Calculated properties

Formula & Symmetry & System & Theory & Result & measured \\
\hline
monoclinic Cu₂HgGeTeS₃ & Cm, No. 8 & - & r²SCANh & r2SCANh band gap 0.75 eV & - \\
orthorhombic La₄PtO₈(112) surface & Cmmm, No. 65 & - & r²SCAN+U+rVV10 & surface energy per unit area 1.03 J/m2 & - \\
AgIr7N16 & P1 & - & DFT-r2SCAN & E_form 0.44 eV atom⁻¹ & - \\
realgar (As₄S₄) & P2₁/c, No. 14 & (110) surface & r²SCAN+rVV10 & surface energy per unit area 0.19 J/m2 & - \\
hexagonal Hf₅Ge₃B & P6₃/mcm, No. 193 & - & r²SCAN, for its lowest face & surface energy 1.73 J/m2; workfunction ϕ 4.46 eV & - \\
trigonal Rh₂Pt₇(0001) surface & P-31m, No. 162 & - & DFT-r2SCAN & r²SCAN adsorption energy of H -0.382 eV; ΔE_ads(CO) at the r²SCAN level -1.57 eV; ΔE(H*) − ΔE(CO*) computed with r2SCAN 1.19 eV & - \\
orthorhombic Ag₄ZnGa(201) surface & Pnma, No. 62 & - & RPBE & surface energy per unit area 0.63 J/m2 & - \\
orthorhombic Ag₃PS₄ & Pmn2₁, No. 31 & - & r²SCAN+rVV10 & surface energy weighted by Wulff facet area fractions 0.38 J/m2 & - \\
TaVO4 & I41md & - & r²SCAN+rVV10 & mean atomic volume 11.0 A^3/atom & - \\
monoclinic Sr₈LuHf₇N₁₆ & C2/m, No. 12 & - & r²SCANh & E_form -1.54 eV atom⁻¹ & - \\
orthorhombic CuMg₂GaS₄(010) surface & Pmn2₁, No. 31 & - & r²SCAN+rVV10 & surface energy per unit area 0.69 J/m2 & - \\
tetragonal Ti₈GaC₄ & I4/m, No. 87 & - & DFT-r2SCAN & net magnetic moment μ 0.00 μ_B/atom & - \\
YRe2 & P63/mmc & no spin & DFT-r2SCAN & E_form -0.23 eV atom⁻¹ & YRe2 (P63/mmc): formation enthalpy = -32.45 kcal/mol, or -0.4691 eV/atom (298 K) \\
Zn2BeO3 & Imm2 & - & DD-RSH-CAM with spin-orbit coupling & theoretical lowest direct band-to-band transition energy minus band gap in DD-RSH-CAM 0.00 eV & - \\
chalcopyrite ZnSiP₂(110) surface & I-42d, No. 122 & - & RPBE & E_ads(H) from RPBE 0.06 eV & - \\
orthorhombic TmCoSi₃ & Cmmm, No. 65 & - & DFT-r2SCAN & modulus of rigidity 83 GPa; E-modulus 207 GPa & - \\